formula	system	method	remark	CBM depth below vacuum [eV]
SnSSe	isolated sheet	DFT-PBEsol	doubtful	5.76
Sb$_{2}$S$_{3}$	isolated sheet, strained +1% along both in-plane axes	DFT-PBEsol	-	5.33
CdMnCl4	sheet, -2% uniaxial strain in its plane, at right angles to a shortest lattice vector	DFT-PBE	-	4.18
MgI$_{2}$	isolated sheet, -0.8% in-plane uniaxial strain perpendicular to the shortest lattice vector	PBE+D3(BJ)	-	2.71
Bi$_{2}$Te$_{3}$	isolated sheet	DFT-PBE	-	4.48
AsSbSeTe2	sheet, +1.5% biaxial strain in its plane	DFT-HSE06	-	4.48
GaS	isolated sheet	HSE06@PBE	-	3.50
GeS	isolated sheet, strained -1.2% along both in-plane axes	DFT-PBE	-	3.38
ordered Ge$_{0.5}$Sn$_{0.5}$Se$_{2}$	isolated sheet	WC	-	5.52
InTeI	isolated sheet	DFT-PBE	-	4.20
SnO	isolated sheet	DFT-r2SCAN	-	2.35
CdP$_{2}$SnS$_{6}$	isolated sheet	DFT-PBE	-	3.73
ordered Ge$_{0.5}$Sn$_{0.5}$O	isolated sheet	DFT-PBEsol	doubtful	2.78
InS	isolated sheet, using the InSe cell parameters	DFT-PBEsol	-	4.94
WS2	sheet	DFT-r2SCAN	-	4.03
BiSbSeTe$_{2}$	isolated sheet	DFT-HSE06	-	4.27